First-principles data

Compound  Space group  Case  Theory  Remark  Effective plasma frequency ωp from the DMFT optical spectral weight below 0.5 eV [eV]
L10 MnPd  P4/mmm  -  r2SCAN+DMFT at 600 K with a fixed double counting, paramagnetic, from the conductivity under 0.5 eV  -  3.94
Mn2Ni  Pnma  -  r2SCAN+DMFT at 600 K with a fixed double counting, paramagnetic, from the conductivity under 0.5 eV  -  4.05
Ti3O2  R-3c  -  r2SCAN+DMFT at 600 K with no U on the anions, paramagnetic, from the conductivity under 0.5 eV  -  2.89
NdThCo4  Pmmm  -  r2SCAN+DMFT at 600 K with a fixed double counting, paramagnetic, from the conductivity under 0.5 eV  -  3.20
NbMn2  P63/mmc  -  r2SCAN+DMFT at 600 K with a fixed double counting, paramagnetic, from the conductivity under 0.5 eV  -  4.58
Fe3Co4Si  I4/mmm  -  r2SCAN+DMFT at 600 K with a fixed double counting, paramagnetic, from the conductivity under 0.5 eV  -  4.05
MnFe8  I4/mmm  -  r2SCAN+DMFT at 600 K with a fixed double counting, paramagnetic, from the conductivity under 0.5 eV  -  5.32
Fe7Rh  Im-3m  -  r2SCAN+DMFT at 600 K with a fixed double counting, paramagnetic, from the conductivity under 0.5 eV  -  5.41
Ti2GeN  P63/mmc  double counting: following, bands: r2scan, kelvin: 600, wavelength: 5000  r2SCAN+DMFT at 600 K with no U on the anions, paramagnetic, from the conductivity under 0.5 eV  -  5.45
Mn5Ga3  P63/mcm  -  r2SCAN+DMFT at 600 K with a fixed double counting, paramagnetic, from the conductivity under 0.5 eV  -  3.26
HfTiN2  P4/mmm  -  r2SCAN+DMFT at 600 K with no U on the anions, paramagnetic, from the conductivity under 0.5 eV  -  7.31
ThCo2Ga3  P6/mmm  double counting: fixed, kelvin: 600, wavelength: 633  r2SCAN+DMFT at 600 K with a fixed double counting, paramagnetic, from the conductivity under 0.5 eV  -  4.01
Ti2Co3Sn2  R3m  -  r2SCAN+DMFT at 600 K with a fixed double counting, paramagnetic, from the conductivity under 0.5 eV  -  1.92
CaTi2N3  Immm  -  r2SCAN+DMFT at 600 K with no U on the anions, paramagnetic, from the conductivity under 0.5 eV  -  2.76
Sc4TiN4  I4/m  -  r2SCAN+DMFT at 600 K with no U on the anions, paramagnetic, from the conductivity under 0.5 eV  -  3.65
YIr2O6  P-31m  double counting: following, bands: r2scan, kelvin: 600, wavelength: 633  r2SCAN+DMFT at 600 K with a U on the anions, paramagnetic, from the conductivity under 0.5 eV  as a metal, which may be false  1.93
orthorhombic MnFeP  -  -  r2SCAN+DMFT at 600 K with no U on the anions and a fixed double counting, paramagnetic, from the conductivity under 0.5 eV  -  3.27
Ti3SnN2  P63/mmc  -  r2SCAN+DMFT at 600 K with no U on the anions, paramagnetic, from the conductivity under 0.5 eV  -  4.65
CoP2O7  P21/c  -  PBEsol+DMFT at 600 K with no U on the anions, paramagnetic, from the conductivity under 0.5 eV  as a metal, which may be false  1.16
Tb3Mn2Co7  R-3m  -  r2SCAN+DMFT at 600 K with a fixed double counting, paramagnetic, from the conductivity under 0.5 eV  -  4.26
Ti4CuO2  C2/m  double counting: following, bands: r2scan, kelvin: 600, wavelength: 5000  r2SCAN+DMFT at 600 K with no U on the anions, paramagnetic, from the conductivity under 0.5 eV  -  3.39
Zr6Co23  Fm-3m  -  r2SCAN+DMFT at 600 K with a fixed double counting, paramagnetic, from the conductivity under 0.5 eV  -  4.93
MgMnFe  Amm2  -  r2SCAN+DMFT at 600 K with a fixed double counting, paramagnetic, from the conductivity under 0.5 eV  -  4.08
hexagonal Mn5Si3  P63/mcm  double counting: fixed, bands: r2scan, kelvin: 600, wavelength: 5000  r2SCAN+DMFT at 600 K with a fixed double counting, paramagnetic, from the conductivity under 0.5 eV  -  3.61
Mn7ZnN2  P4/mmm  -  r2SCAN+DMFT at 600 K with no U on the anions and a fixed double counting, paramagnetic, from the conductivity under 0.5 eV  -  3.53
MgNbN2  R-3m  -  r2SCAN+DMFT at 600 K with no U on the anions, paramagnetic, from the conductivity under 0.5 eV  -  4.83
C38-type manganese aluminum germanide  -  double counting: fixed, kelvin: 600, wavelength: 633  r2SCAN+DMFT at 600 K with a fixed double counting, paramagnetic, from the conductivity under 0.5 eV  -  2.75
full-Heusler Co2MnSi  -  double counting: fixed, bands: r2scan, kelvin: 600, wavelength: 5000  r2SCAN+DMFT at 600 K with a fixed double counting, paramagnetic, from the conductivity under 0.5 eV  -  3.30
HoCo4Ni  P-6m2  -  r2SCAN+DMFT at 600 K with a fixed double counting, paramagnetic, from the conductivity under 0.5 eV  -  5.18
MnRhAl2  P4/mmm  -  r2SCAN+DMFT at 600 K with a fixed double counting, paramagnetic, from the conductivity under 0.5 eV  -  3.62
CaRu2O6  P-31m  -  r2SCAN+DMFT at 600 K with no U on the anions, paramagnetic, from the conductivity under 0.5 eV  as a metal, which may be false  2.29
V2O3  C2/c  double counting: following, bands: r2scan, kelvin: 600, wavelength: 633  r2SCAN+DMFT at 600 K with a U on the anions, paramagnetic, from the conductivity under 0.5 eV  as a metal, which may be false  1.44